DFT results

## reaction Hf(NH2)Cp2Cl2* → Hf(HCl)Cp2(NH)Cl* on Hf/N-terminated HfN(100)
optB88-vdW//rev-vdW-DF2 results
remark: the same calculation in rev-vdW-DF2 missed its lab check; an adsorbate's ring lies on the surface, and has nearly left its metal; the path's real top is probably higher; only an estimate, as no saddle converged
Ea from the adsorbed reactant: 2.64 eV

## wurtzite AlN (space group P6₃mc, #186), nearest-neighbor Si_Al–Vac_N pair, charge -3, spin 1/2, about Cs symmetry, nucleus: Al with 4 N at 1.83 to 2.03 Å, 2.77 Å from the atom with the most spin
PBEsol on HSE06 geometries results
remark: the isotropic part lacks core polarization
a_iso(²⁷Al): -4.59 MHz
axial part b of the aluminum-27 hyperfine interaction (A∥ = A_iso + 2b): 0.15 MHz